AlGaCu2Se4 (I-4, tetragonal); r2SCAN's bands fitted to HSE06's (with spin-orbit coupling); band gap of the bands used, in HSE06 with spin-orbit coupling: 1.74 eV
Zn2BeO3 (Imm2); r2SCAN's bands fitted to HSE06's (with spin-orbit coupling); band gap of the bands used, in HSE06 with spin-orbit coupling: 3.59 eV
Cd2HgMgTe4 (I-42m, tetragonal); r2SCAN's bands fitted to HSE06's (with spin-orbit coupling); band gap of the bands used, in HSE06 with spin-orbit coupling: 1.32 eV
Mg2GeSiN4 (Pc, monoclinic), temperature: 600, bands: hse06, carriers: electrons, doping: 19; r2SCAN's bands fitted to HSE06's (with spin-orbit coupling); band gap of the bands used, in HSE06 with spin-orbit coupling: 4.88 eV
Mg4RbP3 (P4/mmm, tetragonal); r2SCAN's bands fitted to HSE06's (with spin-orbit coupling); band gap of the bands used, in HSE06 with spin-orbit coupling: 1.92 eV
RhSbSe (P213, cubic); r2SCAN's bands fitted to HSE06's (with spin-orbit coupling); band gap of the bands used, in HSE06 with spin-orbit coupling: 1.13 eV
Ruddlesden–Popper Sn2Ba3O7; r2SCAN's bands fitted to HSE06's (with spin-orbit coupling); band gap of the bands used, in HSE06 with spin-orbit coupling: 3.53 eV
BIBO (BiBO); r2SCAN's bands fitted to HSE06's (with spin-orbit coupling); band gap of the bands used, in HSE06 with spin-orbit coupling: 4.85 eV